Relaxed structures from a DFT study of an ordered monolayer of the phosphonic acid C7H9O3P (R-PO(OH)2 → RPO3H* + ½ H2, R = benzyl) on bare Au(111)

They can include metastable forms, forms that only their symmetry keeps from distorting, and reference structures, such as a clean host or a free molecule. Many lattices were held, and may come from another functional. Learned potentials proposed many of the starting structures, and made any amorphous part.

A slab (24 Au, 14 C, 16 H, 6 O and 2 P atoms), relaxed in rev-vdW-DF2 with the first 12 atoms held:
62
Lattice="-4.3491 7.5328 0 -4.3491 -2.5109 0 0 0 36" pbc="T T F"
Au -4.349 -0.837 1
Au -1.45 -0.837 1
Au -5.799 1.674 1
Au -2.899 1.674 1
Au -7.248 4.185 1
Au -4.349 4.185 1
Au -2.899 -1.674 3.367
Au -4.349 0.837 3.367
Au -1.45 0.837 3.367
Au -5.799 3.348 3.367
Au -2.899 3.348 3.367
Au -4.349 5.859 3.367
Au -4.345 2.484 5.714
Au -1.452 2.48 5.748
Au -2.911 5.036 5.702
Au -5.833 5.053 5.729
Au -0.019 0.004 5.832
Au -2.907 -0.006 5.85
Au -5.827 1.691 8.049
Au -4.359 4.185 8.003
Au -7.303 4.17 8.118
Au -4.421 -0.837 8.191
Au -2.976 1.685 8.179
Au -5.846 6.663 8.226
O -6.435 3.731 10.15
O -2.731 2.605 10.324
O -4.561 -0.57 10.379
O -5.662 6.183 10.521
H -3.868 3.627 11.032
P -5.822 4.764 11.114
P -1.519 2.118 11.169
H -1.685 -0.072 11.35
O -4.428 4.212 11.64
O -1.884 0.767 11.908
H -4.652 1.348 12.198
H -6.406 1.606 12.349
H -3.173 -1.781 12.435
C -5.603 0.863 12.475
H -7.536 3.982 12.533
C -6.881 4.867 12.597
H -1.143 -0.576 13.802
H -3.415 0.084 13.879
C -5.556 0.355 13.89
C -6.184 4.902 13.931
H -3.34 3.068 14.226
H -6.744 2.869 14.39
C -5.532 6.048 14.411
C -4.332 -0.003 14.469
C -2.374 2.791 14.664
C -6.223 3.761 14.743
C -4.954 6.048 15.682
C -4.268 -0.419 15.8
C -2.309 2.386 15.997
C -5.647 3.759 16.013
H -4.456 6.949 16.041
H -3.3 -0.685 16.234
C -5.011 4.907 16.488
C -5.432 -0.473 16.57
H -3.226 2.339 16.589
H -5.709 2.855 16.626
H -4.554 4.917 17.481
H -1.037 1.719 17.615

A slab (24 Au, 14 C, 16 H, 6 O and 2 P atoms), relaxed in rev-vdW-DF2 with the first 12 atoms held:
62
Lattice="5.7987 5.0219 0 -2.8994 5.0219 0 0 0 36" pbc="T T F"
Au 0 1.674 1
Au -1.45 4.185 1
Au 1.45 4.185 1
Au 4.349 4.185 1
Au 0 6.696 1
Au 2.899 6.696 1
Au 0 3.348 3.367
Au 2.899 3.348 3.367
Au -1.45 5.859 3.367
Au 1.45 5.859 3.367
Au 4.349 5.859 3.367
Au 2.899 8.37 3.367
Au -0.003 5.04 5.747
Au 2.891 5.028 5.75
Au 4.334 7.55 5.738
Au 1.438 2.509 5.763
Au 5.774 5.05 5.756
Au 1.41 7.54 5.766
Au -1.45 4.234 8.104
Au 1.43 4.21 8.084
Au 4.371 4.211 8.115
Au 2.919 6.725 8.053
Au -0.012 1.703 8.153
Au -0.011 6.689 8.198
O 2.714 6.682 10.213
O 4.389 3.98 10.428
O 0.008 2.188 10.459
O 1.801 3.954 10.483
H 2.816 4.093 10.545
O -0.401 6.504 10.591
H -1.138 3.1 10.932
P 1.42 2.462 11.01
P 2.478 7.97 11.011
O -1.934 3.698 11.202
H 3.945 5.717 12.196
H 1.099 6.647 12.305
C 1.816 7.429 12.61
C 1.225 2.79 12.81
H -1.106 5.082 12.837
H 0.124 2.798 12.93
H 1.545 3.837 12.945
H 1.23 8.254 13.041
C 3.809 5.992 13.248
C 2.792 6.886 13.618
C -0.928 5.573 13.799
C 1.8 1.936 13.911
H 5.45 4.776 13.925
C 4.656 5.459 14.22
H -0.497 3.73 14.838
C -0.581 4.815 14.92
C 2.655 7.228 14.97
C 2.045 2.551 15.149
H 1.951 3.638 15.239
H 1.861 7.914 15.268
C 4.516 5.805 15.566
C 3.506 6.692 15.938
C -0.377 5.428 16.158
H 5.202 5.391 16.31
C -0.502 6.814 16.266
H -0.109 4.825 17.029
H 3.378 6.977 16.986
H 2.58 2.29 17.222

A slab (24 Au, 14 C, 16 H, 6 O and 2 P atoms), relaxed in rev-vdW-DF2 with the first 12 atoms held:
62
Lattice="5.7987 5.0219 0 -2.8994 5.0219 0 0 0 36" pbc="T T F"
Au 0 1.674 1
Au -1.45 4.185 1
Au 1.45 4.185 1
Au 4.349 4.185 1
Au 0 6.696 1
Au 2.899 6.696 1
Au 0 3.348 3.367
Au 2.899 3.348 3.367
Au -1.45 5.859 3.367
Au 1.45 5.859 3.367
Au 4.349 5.859 3.367
Au 2.899 8.37 3.367
Au -1.466 2.539 5.743
Au 2.897 5.042 5.75
Au -0.002 5.051 5.745
Au -0.019 0.04 5.756
Au 1.437 2.522 5.761
Au 1.413 7.552 5.767
Au 1.446 4.25 8.079
Au -1.437 4.271 8.112
Au 4.386 4.257 8.118
Au 2.934 6.767 8.061
Au 0.006 1.745 8.163
Au 0.007 6.728 8.189
O 2.723 6.714 10.225
O 4.41 4.023 10.424
O 0.041 2.194 10.506
O 1.804 3.992 10.461
H 2.812 4.157 10.532
O -0.357 6.55 10.571
H -1.11 3.123 10.935
P 1.461 2.496 11.011
P 2.502 8.015 11.006
O -1.904 3.739 11.168
H 4.036 5.847 12.251
H 1.099 6.745 12.326
C 1.842 7.51 12.617
C 1.36 2.87 12.806
H -1.066 5.131 12.775
H 0.283 3.088 12.934
H 1.863 3.847 12.924
H 1.282 8.359 13.035
C 3.833 6.08 13.303
C 2.783 6.944 13.646
C -0.942 5.585 13.763
C 1.796 1.944 13.915
H 5.439 4.845 14.034
C 4.622 5.511 14.305
H -0.609 3.697 14.765
C -0.681 4.782 14.878
C 2.557 7.227 15.001
C 1.958 2.509 15.191
H 1.867 3.594 15.314
H 1.735 7.89 15.276
C 4.388 5.793 15.653
C 3.348 6.656 15.998
C -0.555 5.346 16.148
C -0.674 6.729 16.3
H 5.025 5.346 16.421
H -0.357 4.707 17.013
H 3.147 6.889 17.048
H 2.343 2.166 17.285

A slab (28 Au, 14 C, 16 H, 6 O and 2 P atoms), relaxed in rev-vdW-DF2 with the first 14 atoms held:
66
Lattice="-2.8994 10.0437 0 -4.3491 -2.5109 0 0 0 36" pbc="T T F"
Au -4.349 -0.837 1
Au -1.45 -0.837 1
Au -2.899 1.674 1
Au -4.349 4.185 1
Au -1.45 4.185 1
Au -5.799 6.696 1
Au -2.899 6.696 1
Au -2.899 -1.674 3.367
Au -4.349 0.837 3.367
Au -1.45 0.837 3.367
Au -5.799 3.348 3.367
Au -2.899 3.348 3.367
Au -4.349 5.859 3.367
Au -2.899 8.37 3.367
Au -4.337 -2.479 5.718
Au -2.901 0.038 5.716
Au -4.335 7.537 5.733
Au -4.345 2.557 5.795
Au -1.456 2.559 5.765
Au -5.786 5.026 5.782
Au -2.888 5.049 5.813
Au -4.306 -0.833 8.095
Au -1.412 -0.795 8.072
Au -2.823 1.751 8.104
Au -5.799 6.778 8.116
Au -4.368 4.268 8.213
Au -1.443 4.268 8.16
Au -2.918 6.786 8.19
O -3.192 0.561 10.042
O -1.263 3.963 10.34
O -4.23 4.531 10.581
O -5.954 6.411 10.688
O -3.493 7.016 10.667
H -6.651 5.678 10.761
P -4.278 1.096 11.012
P -4.463 5.941 11.14
H -3.846 3.227 11.349
H -4.735 -1.123 11.647
H -1.952 -0.823 11.723
O -3.706 2.328 11.82
C -4.572 -0.204 12.241
H -2.013 5.168 12.397
H -1.177 2.533 12.745
C -2.144 -0.682 12.792
C -4.67 5.886 12.94
H -5.401 5.07 13.109
C -3.442 -0.369 13.225
H -5.19 6.831 13.178
H -3.002 8.981 13.355
C -2.214 5.356 13.457
C -4.003 9.232 13.711
C -3.497 5.725 13.872
H -4.522 2.472 14.046
C -5.525 2.73 14.391
C -3.671 -0.205 14.597
H -4.682 0.022 14.947
C -1.338 -0.634 15.076
C -3.726 5.962 15.237
C -2.627 -0.334 15.517
H -4.727 6.258 15.565
C -5.763 2.968 15.744
H -3.416 9.306 15.79
C -2.697 5.839 16.167
H -4.945 2.887 16.465
H -2.827 -0.201 16.584
H -2.894 6.033 17.225

A slab (28 Au, 14 C, 16 H, 6 O and 2 P atoms), relaxed in rev-vdW-DF2 with the first 14 atoms held:
66
Lattice="-2.8994 10.0437 0 -4.3491 -2.5109 0 0 0 36" pbc="T T F"
Au -4.349 -0.837 1
Au -1.45 -0.837 1
Au -2.899 1.674 1
Au -4.349 4.185 1
Au -1.45 4.185 1
Au -5.799 6.696 1
Au -2.899 6.696 1
Au -2.899 -1.674 3.367
Au -4.349 0.837 3.367
Au -1.45 0.837 3.367
Au -5.799 3.348 3.367
Au -2.899 3.348 3.367
Au -4.349 5.859 3.367
Au -2.899 8.37 3.367
Au -5.797 5.046 5.725
Au -2.885 5.064 5.74
Au -2.889 0.048 5.782
Au -0.021 0.021 5.757
Au -4.326 2.523 5.772
Au -1.451 2.555 5.762
Au -4.371 7.565 5.758
Au -4.358 -0.802 8.134
Au -4.32 4.264 8.082
Au -1.402 4.256 8.124
Au -2.898 6.729 8.106
Au -5.797 6.753 8.105
Au -1.489 -0.784 8.167
Au -2.88 1.717 8.207
O -6.382 5.497 10.126
O -1.69 4.536 10.419
O -2.385 2.018 10.463
O -4.502 8.757 10.464
O -4.108 3.904 10.734
H -4.811 3.18 10.753
P -2.59 3.429 11
H -5.999 7.954 11.016
P -3.065 8.712 11.018
O -6.924 7.689 11.306
H -4.358 0.284 11.569
H -3.263 6.768 12.341
H -2.165 0.094 12.621
C -4.28 0.436 12.647
C -3.213 7.837 12.613
C -2.429 3.503 12.802
H -4.206 8.104 13.014
H -2.833 4.491 13.088
H -3.139 2.763 13.209
C -3.029 0.297 13.256
C -1.056 3.3 13.401
H -5.695 3.578 13.559
C -6.505 5.578 13.654
H -4.154 -2.395 13.983
C -5.645 4.55 14.056
C -6.411 6.822 14.299
C -2.885 0.486 14.63
C -5.248 0.981 14.786
H -1.902 0.394 15.1
C -4.735 4.743 15.098
C -5.491 7.02 15.33
C -4.004 0.826 15.397
H -1.765 3.78 15.388
H -4.098 3.912 15.412
C -4.651 5.98 15.737
H -5.431 7.997 15.815
H -3.906 0.983 16.475
H -3.935 6.137 16.547

A slab (28 Au, 14 C, 16 H, 6 O and 2 P atoms), relaxed in rev-vdW-DF2 with the first 14 atoms held:
66
Lattice="-2.8994 10.0437 0 -4.3491 -2.5109 0 0 0 36" pbc="T T F"
Au -4.349 -0.837 1
Au -1.45 -0.837 1
Au -2.899 1.674 1
Au -4.349 4.185 1
Au -1.45 4.185 1
Au -5.799 6.696 1
Au -2.899 6.696 1
Au -2.899 -1.674 3.367
Au -4.349 0.837 3.367
Au -1.45 0.837 3.367
Au -5.799 3.348 3.367
Au -2.899 3.348 3.367
Au -4.349 5.859 3.367
Au -2.899 8.37 3.367
Au -5.794 5.032 5.748
Au -2.914 5.045 5.741
Au -2.901 0.019 5.785
Au -0.015 0.022 5.773
Au -4.336 2.533 5.756
Au -1.454 2.52 5.757
Au -4.349 7.569 5.753
Au -4.406 -0.824 8.089
Au -2.965 1.792 8.137
Au -1.48 4.264 8.116
Au -5.793 6.684 8.14
Au -4.328 9.152 8.148
Au -4.374 4.259 8.207
Au -2.894 6.707 8.158
O -4.246 -0.607 10.227
O -1.67 -0.789 10.339
O -2.85 1.521 10.395
P -2.926 0.001 10.766
O -4.514 4.361 10.77
O -2.64 6.059 10.849
H -6.001 3.787 10.945
H -2.371 2.726 11.079
O -2.143 3.651 11.54
P -3.254 4.755 11.517
H -6.99 7.605 11.53
C -3.077 -0.045 12.571
C -6.716 7.545 12.585
H -3.076 8.04 12.742
H -3.967 0.579 12.762
H -4.62 2.693 12.829
H -2.21 0.491 12.994
H -4.405 6.007 13.142
C -3.26 -1.389 13.239
C -3.59 5.261 13.219
C -2.62 8.873 13.283
H -2.692 5.81 13.554
C -4.464 2.948 13.882
C -3.936 4.197 14.231
C -2.935 -1.508 14.6
H -5.212 1.043 14.58
C -6.663 6.26 14.641
C -4.788 2.01 14.868
H -2.481 -0.657 15.118
H -2.514 7.846 15.189
C -6.083 7.35 15.295
C -3.74 4.484 15.591
H -3.324 5.454 15.876
C -4.585 2.306 16.215
H -5.821 7.279 16.355
C -4.059 3.549 16.574
H -4.842 1.57 16.981
H -3.892 3.792 17.627

A slab (28 Au, 14 C, 16 H, 6 O and 2 P atoms), relaxed in rev-vdW-DF2 with the first 14 atoms held:
66
Lattice="-2.8994 10.0437 0 -4.3491 -2.5109 0 0 0 36" pbc="T T F"
Au -4.349 -0.837 1
Au -1.45 -0.837 1
Au -2.899 1.674 1
Au -4.349 4.185 1
Au -1.45 4.185 1
Au -5.799 6.696 1
Au -2.899 6.696 1
Au -2.899 -1.674 3.367
Au -4.349 0.837 3.367
Au -1.45 0.837 3.367
Au -5.799 3.348 3.367
Au -2.899 3.348 3.367
Au -4.349 5.859 3.367
Au -2.899 8.37 3.367
Au -5.793 5.034 5.748
Au -2.913 5.047 5.743
Au -4.347 7.571 5.75
Au -2.9 0.023 5.782
Au -0.012 0.026 5.773
Au -4.334 2.538 5.758
Au -1.452 2.524 5.756
Au -4.4 -0.813 8.09
Au -2.959 1.796 8.137
Au -1.476 4.27 8.116
Au -5.789 6.693 8.137
Au -4.322 9.164 8.144
Au -4.371 4.264 8.209
Au -2.891 6.714 8.155
O -4.241 -0.593 10.228
O -1.667 -0.793 10.335
O -2.833 1.525 10.398
P -2.917 0.005 10.766
O -4.512 4.357 10.762
O -2.643 6.059 10.846
H -6.004 3.784 10.94
H -2.363 2.733 11.084
O -2.142 3.656 11.546
P -3.256 4.755 11.515
H -6.936 7.605 11.493
C -3.057 -0.048 12.571
C -6.695 7.542 12.556
H -3.064 8.038 12.683
H -3.929 0.595 12.778
H -4.648 2.7 12.826
H -2.173 0.466 12.989
H -4.428 6.003 13.128
C -3.263 -1.394 13.231
C -3.607 5.265 13.213
C -2.624 8.868 13.242
H -2.716 5.823 13.553
C -4.485 2.953 13.878
C -3.951 4.2 14.226
C -2.985 -1.515 14.602
H -5.234 1.049 14.576
C -6.711 6.252 14.609
C -4.806 2.014 14.863
H -2.552 -0.665 15.138
H -2.581 7.837 15.148
C -6.155 7.341 15.285
C -3.747 4.484 15.584
H -3.326 5.452 15.87
C -4.593 2.307 16.21
H -5.93 7.267 16.353
C -4.063 3.549 16.569
H -4.847 1.57 16.976
H -3.889 3.79 17.62

A slab (28 Au, 14 C, 16 H, 6 O and 2 P atoms), relaxed in rev-vdW-DF2 with the first 14 atoms held:
66
Lattice="-2.8994 10.0437 0 -4.3491 -2.5109 0 0 0 36" pbc="T T F"
Au -4.349 -0.837 1
Au -1.45 -0.837 1
Au -2.899 1.674 1
Au -4.349 4.185 1
Au -1.45 4.185 1
Au -5.799 6.696 1
Au -2.899 6.696 1
Au -2.899 -1.674 3.367
Au -4.349 0.837 3.367
Au -1.45 0.837 3.367
Au -5.799 3.348 3.367
Au -2.899 3.348 3.367
Au -4.349 5.859 3.367
Au -2.899 8.37 3.367
Au -4.347 -2.505 5.74
Au -2.9 0.018 5.712
Au -1.464 2.554 5.723
Au -4.361 2.546 5.782
Au -5.77 5.047 5.8
Au -2.887 5.055 5.813
Au -4.329 7.543 5.753
Au -4.348 -0.797 8.08
Au -1.416 -0.74 8.099
Au -2.878 1.663 8.119
Au -5.785 6.705 8.119
Au -2.862 6.695 8.145
Au -4.31 4.16 8.206
Au -1.41 4.157 8.189
O -5.249 8.131 9.999
O -2.835 7.223 10.318
O -1.434 3.697 10.52
O -4.005 4.217 10.545
H -4.121 1.709 11.024
P -4.172 7.58 10.98
O -3.146 1.917 11.158
P -2.806 3.489 11.176
H -4.588 5.458 11.28
H -1.022 -0.229 11.705
O -4.782 6.346 11.755
H -3.695 -0.702 12.079
C -3.9 8.851 12.245
H -2.878 8.712 12.632
H -2.387 5.113 12.825
C -2.571 4.026 12.899
C -3.382 -0.982 13.09
H -1.609 3.576 13.198
C -4.928 8.796 13.344
H -1.034 1.576 13.896
C -3.633 3.726 13.925
H -3.216 1.6 14.021
C -4.325 -1.107 14.11
H -4.292 5.777 14.083
C -3.801 2.428 14.432
C -4.411 4.761 14.463
C -4.545 8.426 14.639
H -3.491 8.216 14.84
C -3.935 -1.474 15.4
C -4.718 2.175 15.454
C -5.326 4.508 15.485
C -5.487 8.321 15.665
H -4.831 1.158 15.834
H -5.902 5.338 15.904
C -5.486 3.214 15.985
H -0.336 0.933 16.189
H -5.165 8.035 16.67
H -1.856 5.523 16.783

A slab (16 Au, 7 C, 8 H, 3 O and 1 P atoms), relaxed in rev-vdW-DF2 with the first 8 atoms held:
35
Lattice="-2.8994 5.0219 0 -4.3491 -2.5109 0 0 0 36" pbc="T T F"
Au -4.349 -0.837 1
Au -1.45 -0.837 1
Au -5.799 1.674 1
Au -2.899 1.674 1
Au -2.899 -1.674 3.367
Au -4.349 0.837 3.367
Au -1.45 0.837 3.367
Au -2.899 3.348 3.367
Au -4.341 -2.502 5.737
Au -4.337 2.513 5.736
Au -2.905 0.006 5.76
Au -1.45 2.491 5.777
Au -4.319 -0.838 8.138
Au -5.769 1.694 8.105
Au -2.873 1.725 8.147
Au -4.311 4.194 8.096
O -3.292 1.565 10.367
O -3.986 -0.948 10.518
O -1.556 -0.297 10.721
H -0.866 0.443 10.738
P -3.073 0.188 10.994
H -5.199 1.976 11.841
C -3.166 0.356 12.799
C -5.458 1.474 12.779
H -3.056 4.893 12.89
H -2.486 1.193 13.048
H -2.726 -0.561 13.225
C -4.538 0.601 13.379
C -6.7 1.706 13.374
C -4.894 -0.032 14.581
C -2.695 3.588 14.573
H -3.672 3.767 15.03
H -4.188 -0.722 15.052
C -1.786 2.716 15.177
H -2.047 2.209 16.109

A slab (16 Au, 7 C, 8 H, 3 O and 1 P atoms), relaxed in rev-vdW-DF2 with the first 8 atoms held:
35
Lattice="-2.8994 5.0219 0 -4.3491 -2.5109 0 0 0 36" pbc="T T F"
Au -4.349 -0.837 1
Au -1.45 -0.837 1
Au -5.799 1.674 1
Au -2.899 1.674 1
Au -2.899 -1.674 3.367
Au -4.349 0.837 3.367
Au -1.45 0.837 3.367
Au -2.899 3.348 3.367
Au -5.795 0.01 5.737
Au -2.889 0.002 5.737
Au -4.37 2.519 5.777
Au -2.897 5.014 5.759
Au -4.333 -0.807 8.091
Au -1.444 -0.814 8.13
Au -2.875 1.689 8.107
Au -5.754 1.668 8.155
O -6.068 1.432 10.407
O -1.363 -0.48 10.467
O -3.974 -1.171 10.718
H -2.993 -0.932 10.745
P -2.84 4.798 10.99
H -3.966 2.336 11.686
H -4.161 0.137 12.735
C -3.548 2.193 12.686
C -2.843 4.653 12.797
H -0.794 0.248 13.148
H -6.268 2.634 13.15
C -3.648 0.932 13.28
C -2.926 3.252 13.363
C -3.113 0.703 14.549
C -2.385 3.01 14.635
H -3.195 -0.284 15.012
H -6.224 1.31 15.163
C -2.473 1.747 15.223
H -2.038 1.579 16.212

A slab (16 Au, 7 C, 8 H, 3 O and 1 P atoms), relaxed in rev-vdW-DF2 with the first 8 atoms held:
35
Lattice="-2.8994 5.0219 0 -4.3491 -2.5109 0 0 0 36" pbc="T T F"
Au -4.349 -0.837 1
Au -1.45 -0.837 1
Au -5.799 1.674 1
Au -2.899 1.674 1
Au -2.899 -1.674 3.367
Au -4.349 0.837 3.367
Au -1.45 0.837 3.367
Au -2.899 3.348 3.367
Au -2.913 0.005 5.736
Au -7.246 2.509 5.741
Au -4.354 2.499 5.755
Au -1.474 2.52 5.779
Au -4.357 -0.839 8.114
Au -1.463 -0.829 8.096
Au -5.843 1.697 8.137
Au -2.902 1.654 8.141
O -5.548 2.045 10.341
O -3.017 1.398 10.487
H -1.438 1.964 10.839
O -4.806 -0.337 10.94
P -4.449 1.227 11.022
H -1.818 0.917 12.762
C -4.467 1.731 12.771
H -4.046 2.752 12.761
H -5.528 1.842 13.05
C -2.385 0.528 13.61
C -3.746 0.84 13.751
H -3.575 4.528 14.431
C -1.742 -0.278 14.549
C -4.438 0.324 14.856
H -5.501 0.555 14.979
C -2.442 -0.795 15.642
C -3.795 -0.486 15.794
H -4.834 3.588 16.369
H -4.359 -0.884 16.641

A slab (16 Au, 7 C, 8 H, 3 O and 1 P atoms), relaxed in rev-vdW-DF2 with the first 8 atoms held:
35
Lattice="-2.8994 5.0219 0 -4.3491 -2.5109 0 0 0 36" pbc="T T F"
Au -4.349 -0.837 1
Au -1.45 -0.837 1
Au -5.799 1.674 1
Au -2.899 1.674 1
Au -2.899 -1.674 3.367
Au -4.349 0.837 3.367
Au -1.45 0.837 3.367
Au -2.899 3.348 3.367
Au -4.347 -2.507 5.747
Au -4.353 2.495 5.735
Au -2.912 -0.001 5.755
Au -1.453 2.485 5.773
Au -4.342 -0.898 8.148
Au -5.802 1.661 8.104
Au -2.906 1.663 8.131
Au -4.348 4.161 8.096
O -3.965 -0.73 10.375
O -3.275 1.785 10.51
O -5.705 1.133 10.716
H -2.046 2.904 10.735
P -4.187 0.65 10.992
H -2.05 -1.113 11.843
C -1.799 -0.614 12.785
C -4.094 0.498 12.798
H -2.749 3.502 12.906
H -4.776 -0.335 13.056
H -4.532 1.421 13.215
C -2.723 0.256 13.382
C -3.46 4.176 13.388
C -2.376 0.888 14.586
C -3.125 4.8 14.591
H -3.085 1.577 15.054
H -6.501 2.107 15.054
C -1.138 0.65 15.19
H -0.884 1.155 16.125
